Lu2SF4 (R-3m) was studied in r2SCAN+rVV10, where its total magnetic moment per atom equals 0.00 μB per atom.